According to DFT-r2SCAN, In2Cu2PdFeZr2 [P-4m2] has an enthalpy of formation of -0.34 eV atom⁻¹.
According to r2SCAN shifted to the HSE06 gap, Ti7Ca2O16 [R-3] has a direct absorption edge (α = 1 μm⁻¹) of 4.35 eV, a calculated absorption edge offset above E_g of 0.19 eV, a direct absorption edge (α = 10 μm⁻¹) of 4.49 eV, a direct optical absorption coefficient α at λ = 589 nm of 0.00 per μm and an ideal PCE at 0.5 μm absorber thickness (direct transitions only) of 0.0 %.
At the r2SCAN+U level, CoAg3Br2Cl6 [P-1] shows a cell volume per atom of 24.7 Å³ per atom.
At the r2SCAN+rVV10 level, ordered In1.5Ga0.5Bi [Pmc21] shows an imaginary part of the dielectric constant due to interband transitions at 0.5 eV of 138, an imaginary part of the dielectric constant due to interband transitions at 0.75 eV of 94, an imaginary part of the dielectric constant due to interband transitions at 1 eV of 81, an imaginary part of the dielectric constant due to interband transitions at 1.25 eV of 63, an imaginary part of the dielectric constant due to interband transitions at 1.5 eV of 54 and an imaginary part of the dielectric constant due to interband transitions at 2 eV of 29.
At the DFT-r2SCAN level, ZnTiHfN [Cmcm] shows a single-crystal elastic constant C11 of 330 GPa, a single-crystal elastic constant C12 of 103 GPa, a single-crystal elastic constant C13 of 96.7 GPa, a single-crystal elastic constant C22 of 264 GPa, a single-crystal elastic constant C23 of 84.7 GPa and a single-crystal elastic constant C33 of 374 GPa.
According to r2SCAN+rVV10, SnMg2AgSe4 [I-42m] has a Fermi-level DOS projected onto Ag 4d orbitals (per eV per Ag atom) of 0.056, a Fermi-level DOS projected onto Sn 5s orbitals (per eV per Sn atom) of 0.66, a Fermi-level DOS projected onto Sn 5p orbitals (per eV per Sn atom) of 0.013 and a Fermi-level DOS projected onto Se 4p orbitals (per eV per Se atom) of 0.38.
According to DFT-r2SCAN, GaPdNb [I4mm] has a N(E_F) of 0.40 per eV per atom.
At the DFT-r2SCAN level, PdCaO3 [Imma] shows an average QTAIM atomic volume of Ca of 11.5 Å³, an average QTAIM atomic volume of Pd of 10.9 Å³ and an average QTAIM atomic volume of O of 11.8 Å³.